First-principles data

| Crystal | Case | Theory | Remark | Result |
|---|---|---|---|---|
| HfO2/SiO2 on Si0.75Ge0.25(001) strained to Si | Si dangling bond (backed by one Ge, one O and one Si) with added CH3 (charge 0; 0.2 Å into the amorphous SiO2 from the Si0.75Ge0.25/SiO2 interface at the channel's upper face; nearest its centre are C at 0.2 Å, H at 1.1 Å and H at 1.2 Å) in a stack | PBEsol on HSE06 geometries | atoms' shifts narrowly missed their lab check; one small model of the interface; the alloy is an ordered stand-in | defect-induced initial-state ΔE_B(Si 2p) for one atom at a distance of 1.7 Å from the defect center -0.01 eV; mean initial-state O 1s core-level shift (CLS) in binding energy due to the defect for 3 atoms at 3.0 Å from its centre 0.03 eV; defect-induced initial-state ΔE_B(Ge 2p) for one atom at a distance of 3.0 Å from the defect center -0.09 eV; defect-induced initial-state ΔE_B(O 1s) for one atom at a distance of 3.1 Å from the defect center -0.02 eV; defect-induced initial-state ΔE_B(Si 2p) for one atom at a distance of 3.3 Å from the defect center -0.06 eV; defect-induced initial-state ΔE_B(O 1s) for one atom at a distance of 3.3 Å from the defect center 0.04 eV |
| simulation model 2 of a non-crystalline SiO2 layer over non-crystalline InGaZnO4 | O vacancy (charge 0; 2.9 Å into the amorphous SiO2 from the interface; nearest its centre are O at 2.6 Å, O at 2.6 Å and O at 2.7 Å) in a stack | PBEsol on HSE06 geometries | atoms' shifts narrowly missed their lab check; one small model of the interface; includes a wider rearrangement of the stack; atoms move off their sites; the carrier is trapped on other atoms nearby | defect-induced Si 2p core-level binding energy shift (initial-state approximation, single atom at 3.6 Å from the defect centre, lower-valued of 2 groups there) 0.00 eV; defect-induced initial-state Si 2p binding-energy shift for one atom 3.6 Å from the defect center (higher-valued of 2 site types at that distance) 0.19 eV; defect-induced O 1s core-level binding energy shift (initial-state approximation, single atom at 3.6 Å from the defect centre, 3rd highest in value of 3 groups there) -1.09 eV; defect-induced O 1s core-level binding energy shift (initial-state approximation, single atom at 3.6 Å from the defect centre, 2nd highest in value of 3 groups there) -0.02 eV; defect-induced chemical shift of the oxygen 1s binding energy (initial state, one atom, highest value among 3 environments at 3.6 Å from the defect centre) 0.05 eV |
| Si(001) with an overlayer of SiO2 | C on Si's site with added H (charge 0; spin moment 1 μB; 3.7 Å into the Si from the interface; nearest its centre are C at 0.6 Å, H at 0.6 Å and Si at 2.1 Å) in a stack | PBEsol on HSE06 geometries | atoms' shifts narrowly missed their lab check; one small model of the interface | defect-induced initial-state Si 2p binding-energy shift averaged over 2 atoms 3.7 Å from the defect center (higher-valued of 2 site types at that distance) 0.09 eV; defect-induced initial-state ΔE_B(O 1s) for one atom at a distance of 3.8 Å from the defect center -0.06 eV; defect-induced initial-state ΔE_B(Si 2p) for one atom at a distance of 3.8 Å from the defect center -0.03 eV; mean initial-state Si 2p core-level shift (CLS) in binding energy due to the defect for 2 atoms at 3.9 Å from its centre -0.03 eV; mean initial-state Si 2p core-level shift (CLS) in binding energy due to the defect for 3 atoms at 4.0 Å from its centre -0.06 eV; defect-induced initial-state ΔE_B(Si 2p) for one atom at a distance of 4.2 Å from the defect center 0.00 eV |